Calculations on interstitial Ti in MgZn7Se8 [F-43m] (an ordered alloy) with DD-RSH-CAM (remark: a lower state may be missing; a further charge may be stable; this method missed its lab check) yield a lowest stable charge of 0.00 e. With HSE06 hybrid DFT, we obtain for an interstitial Cr atom in orthorhombic GeSe (remark: a lower state may be missing; a further charge may be stable; this method missed its lab check) a lowest stable charge of -1 e. Calculations on interstitial P in Al8SbAs7 [F-43m] (an ordered alloy) with HSE06 hybrid DFT (remark: a lower state may be missing; a further charge may be stable; this method missed its lab check) yield a lowest stable charge of -1 e. With HSE06 hybrid DFT, we obtain for Sr on In's site in InAl3P4 [P-43m] (an ordered alloy) (remark: a further charge may be stable; not checked against measurements) a lowest stable charge of -1 e. Calculations on Pd incorporated on the B sublattice in cubic BN [F4̄3m, #216] with HSE06 hybrid DFT (remark: a charge may not be stable) yield a lowest stable charge of -3 e. With r2SCAN with HSE06 band edges, we obtain for an interstitial Ru atom in rhombohedral perovskite LaAlO₃ (remark: a lower state may be missing; a further charge may be stable) a lowest stable charge of 0.00 e. With DD-RSH-CAM, we obtain for Sc incorporated on the Ta sublattice in orthorhombic Ta₃N₅ [Cmcm, #63] (on the 4c site with 6 N neighbours at a mean 2.08 Å) (remark: a lower state may be missing) a lowest stable charge of -2 e. Calculations on an interstitial F atom in cubic La₂O₃ with r2SCAN with HSE06 band edges (remark: a lower state may be missing) yield a lowest stable charge of -1 e. Calculations on Cu incorporated on the Al sublattice in cubic ordered Ga₀.₇₅Al₀.₂₅P [P4̄3m, #215] (an ordered alloy) with r2SCAN with HSE06 band edges (remark: this method missed its lab check) yield a lowest stable charge of -2 e. With DD-RSH-CAM, we obtain for Sc incorporated on the Zr sublattice in ordered Hf₀.₅Zr₀.₅O₂ [Cmmm, #65] (remark: this method missed its lab check) a lowest stable charge of -1 e. With HSE06 hybrid DFT, we obtain for Pt on Y's site in rhombohedral YOF [R-3m] (remark: a further charge may be stable) a lowest stable charge of -3 e. Calculations on Re incorporated on the Zn sublattice in cubic ZnS with r2SCAN with HSE06 band edges (remark: a further charge may be stable) yield a lowest stable charge of -1 e. With r2SCAN with HSE06 band edges, we obtain for Ir on Al's site in GaAl7N8 [Cm] (an ordered alloy, on the 4b site with 4 N neighbours at a mean 1.89 Å) (remark: a charge may not be stable) a lowest stable charge of -3 e. Calculations on Rh incorporated on the Zn sublattice in ZnSe with r2SCAN with HSE06 band edges yield a lowest stable charge of -1 e. Calculations on an interstitial Au atom in quartz-type GeO₂ with DD-RSH-CAM (remark: a lower state may be missing; this method missed its lab check) yield a lowest stable charge of -1 e. Calculations on Pb on Cd's site in Mg3CdTe4 [P-43m] (an ordered alloy) with r2SCAN+rVV10 with HSE06 band edges yield a lowest stable charge of 0.00 e. With HSE06 hybrid DFT, we obtain for an interstitial Pd atom in alpha-Ga₂O₃ (remark: a further charge may be stable; a lower state may be missing; this method missed its lab check) a lowest stable charge of 0.00 e. Calculations on an interstitial P atom in CdTe with HSE06 hybrid DFT (remark: a lower state may be missing; a further charge may be stable; this method missed its lab check) yield a lowest stable charge of -1 e. With r2SCAN with HSE06 band edges, we obtain for an interstitial Ag atom in alpha-AlF₃ [R3̄c, #167] (remark: a lower state may be missing; the guest may have taken a host atom's site; a further charge may be stable) a lowest stable charge of -1 e. With r2SCAN+rVV10 with HSE06 band edges, we obtain for Pd incorporated on the Mo sublattice in 2H-MoTe₂ (remark: a further charge may be stable) a lowest stable charge of -1 e. Calculations on an interstitial N atom in cubic ordered ZnSe₀.₂₅S₀.₇₅ [P4̄3m, #215] (an ordered alloy) with DD-RSH-CAM (remark: a lower state may be missing; a charge may not be stable; a further charge may be stable; this method missed its lab check) yield a lowest stable charge of -3 e. With HSE06 hybrid DFT, we obtain for Rh incorporated on the Si sublattice in orthorhombic Si₂CN₄ [Aea2, #41] (remark: the carriers may be the host's own; a charge may not be stable; a further charge may be stable) a lowest stable charge of -4 e. Calculations on Ru incorporated on the In sublattice in tetragonal ordered In₀.₅Al₀.₅P [P4̄m2, #115] with HSE06 hybrid DFT (remark: a charge may not be stable) yield a lowest stable charge of -2 e. Calculations on Ta incorporated on the Ga sublattice in cubic ordered Ga₀.₈₇₅Al₀.₁₂₅As [F4̄3m, #216] (an ordered alloy, on the 4a site with 4 As neighbours at a mean 2.46 Å) with r2SCAN with HSE06 band edges yield a lowest stable charge of 0.00 e.